Computed values

DFT-r2SCAN gives P at the Cu Σ3 (112)[1-10] symmetric tilt GB (fcc) (solute replacing Cu at 1.1 Å from the GB plane, coverage of 1 atom per 0.63 nm²) (remark: this method missed its lab check) a segregation energy relative to a substitutional site in bulk Cu (negative = favorable segregation) of -0.32 eV.